Simulation summary

zinc-blende NbN by SevenNet-l3i5 (machine-learned potential) -> ΔE relative to P63/mmc (form 1) 218.8 meV/atom